Calculated properties

r2SCAN molecular dynamics run on aluminum (110) (clean starting surface, added fluorine coverage 8.9 nm⁻²), recoil ejection of AlF from the surface, kick along the outward normal to the group AlF as a whole with ligands that it shared with its neighbours, which has 7 Al-Al and 1 F-Al bonds to the surface and whose Al lies 4.31 Å below the highest atom, 0.90 nm² cell at 0 K (remark: not checked against measurements) finished: estimated outward translational kinetic energy of emitted AlF far from the surface, given a recoil of 6.032 eV = 0.52 eV, estimated outward translational kinetic energy of emitted AlF far from the surface, given a recoil of 6.345 eV = 0.34 eV, estimated outward translational kinetic energy of emitted AlF far from the surface, given a recoil of 6.694 eV = 0.34 eV